First-principles data

r²SCAN predicts that a germanium atom occupying a titanium lattice site (Ge_{Ti}) in rhombohedral barium titanium oxide (R3m) (remark: this charge state isn't settled) has a shortest Ge–O bond length, q = +2 of 1.79 Å and a Δr(Ge) from the lattice site, q = +2 of 0.22 Å.